We ran DFT-PBEsol on LiPd2Al4 [R-3m] and found that its shear modulus G is 49 GPa and its Young's modulus E is 129 GPa.
We ran strained cells' stresses (r2SCAN+rVV10) on Sn3S4 [C2/m] and found that its longitudinal elastic constant supplied to AMSET is 68 GPa.